First-principles data

Formula  Symmetry  Theory  Result
orthorhombic CaCoGe2  Cmcm, #63  r2SCAN  unscreened Drude plasma energy 4.04 eV; lowest principal unscreened plasma frequency 3.10 eV; position of the lowest plasmon resonance 16.19 eV; solar absorptance at zero transmittance 48 %; visible light transmittance of a 10 nm film 35 %; spectral width of the hyperbolic regime 0.00 eV
trigonal Ag2Zn4Al3  P3m1, #156  r2SCAN  unscreened Drude plasma energy 7.23 eV; lowest principal unscreened plasma frequency 6.94 eV; position of the lowest plasmon resonance 12.48 eV; plasmonic quality factor −ε_1/ε_2 at 633 nm 2.1; solar absorptance at zero transmittance 12 %; visible light transmittance of a 10 nm film 13 %
hexagonal Rh3Sn  P63/mmc, #194  r2SCAN  unscreened Drude plasma energy 4.10 eV; lowest principal unscreened plasma frequency 3.45 eV; position of the lowest plasmon resonance 18.89 eV; plasmonic quality factor −ε_1/ε_2 at 633 nm 0.15; solar absorptance at zero transmittance 35 %; visible light transmittance of a 10 nm film 15 %
tetragonal ScZrCu2  P4/mmm, #123  r2SCAN  unscreened Drude plasma energy 3.82 eV; lowest principal unscreened plasma frequency 3.08 eV; position of the lowest plasmon resonance 13.33 eV; plasmonic quality factor −ε_1/ε_2 at 633 nm 0.29; solar absorptance at zero transmittance 41 %; visible light transmittance of a 10 nm film 40 %
monoclinic Sm4Pd10In21  C2/m, #12  r2SCAN  unscreened Drude plasma energy 3.46 eV; lowest principal unscreened plasma frequency 1.97 eV; position of the lowest plasmon resonance 12.17 eV; plasmonic quality factor −ε_1/ε_2 at 633 nm 0.16; solar absorptance at zero transmittance 37 %; visible light transmittance of a 10 nm film 19 %
C15 ScCo2  -  r2SCAN  unscreened Drude plasma energy 3.65 eV; position of the lowest plasmon resonance 9.41 eV; plasmonic quality factor −ε_1/ε_2 at 633 nm 0.33; solar absorptance at zero transmittance 37 %; visible light transmittance of a 10 nm film 21 %; average interband ε₂ between 800 and 2500 nm 47
La2CuAu4Al3  P-4m2  r2SCAN  unscreened Drude plasma energy 4.20 eV; lowest principal unscreened plasma frequency 2.93 eV; position of the lowest plasmon resonance 11.63 eV; plasmonic quality factor −ε_1/ε_2 at 633 nm 0.35; solar absorptance at zero transmittance 36 %; visible light transmittance of a 10 nm film 31 %
orthorhombic Fe5Co3  Pmmm, #47  r2SCAN  unscreened Drude plasma energy 6.19 eV; lowest principal unscreened plasma frequency 6.08 eV; position of the lowest plasmon resonance 6.96 eV; plasmonic quality factor −ε_1/ε_2 at 633 nm 0.02; solar absorptance at zero transmittance 38 %; visible light transmittance of a 10 nm film 23 %
tetragonal K2CuCoF6  P4/mmm, #123  r²SCAN+U  unscreened Drude plasma energy 1.49 eV; lowest principal unscreened plasma frequency 0.20 eV; position of the lowest plasmon resonance 1.41 eV; above-plasmon transparency window width 7.61 eV; solar absorptance at zero transmittance 81 %; visible light transmittance of a 10 nm film 92 %
monoclinic Mg2Pd2Si3  C2/m, #12  r2SCAN  unscreened Drude plasma energy 5.61 eV; lowest principal unscreened plasma frequency 5.35 eV; position of the lowest plasmon resonance 17.46 eV; plasmonic quality factor −ε_1/ε_2 at 633 nm 0.00; solar absorptance at zero transmittance 39 %; visible light transmittance of a 10 nm film 22 %
cubic Ti2WZn  Fm-3m, #225  r2SCAN  unscreened Drude plasma energy 4.24 eV; position of the lowest plasmon resonance 15.25 eV; plasmonic quality factor −ε_1/ε_2 at 633 nm 0.17; solar absorptance at zero transmittance 39 %; visible light transmittance of a 10 nm film 19 %; average interband ε₂ between 800 and 2500 nm 39
tetragonal LaMgIrSi2  I-4m2, #119  r2SCAN  unscreened Drude plasma energy 3.29 eV; lowest principal unscreened plasma frequency 3.21 eV; position of the lowest plasmon resonance 15.36 eV; solar absorptance at zero transmittance 48 %; visible light transmittance of a 10 nm film 28 %; spectral width of the hyperbolic regime 0.00 eV
cubic BaPtGe  P213, #198  r2SCAN  unscreened Drude plasma energy 2.43 eV; position of the lowest plasmon resonance 10.74 eV; solar absorptance at zero transmittance 53 %; visible light transmittance of a 10 nm film 31 %; average interband ε₂ between 800 and 2500 nm 21
hexagonal ordered Ba0.5Sr0.5Ni2Si  P-6m2, #187  r2SCAN  unscreened Drude plasma energy 5.13 eV; lowest principal unscreened plasma frequency 0.74 eV; position of the lowest plasmon resonance 11.55 eV; plasmonic quality factor −ε_1/ε_2 at 633 nm 0.14; solar absorptance at zero transmittance 43 %; visible light transmittance of a 10 nm film 37 %
rhombohedral BaZrAs2  R3m, #160  r²SCAN+rVV10  unscreened Drude plasma energy 1.91 eV; lowest principal unscreened plasma frequency 1.48 eV; position of the lowest plasmon resonance 0.48 eV; above-plasmon transparency window width 0.07 eV; solar absorptance at zero transmittance 61 %; visible light transmittance of a 10 nm film 51 %
tetragonal MgMo4Rh5  P4/mmm, #123  r2SCAN  unscreened Drude plasma energy 6.33 eV; lowest principal unscreened plasma frequency 5.05 eV; position of the lowest plasmon resonance 10.19 eV; plasmonic quality factor −ε_1/ε_2 at 633 nm 0.11; solar absorptance at zero transmittance 31 %; visible light transmittance of a 10 nm film 10 %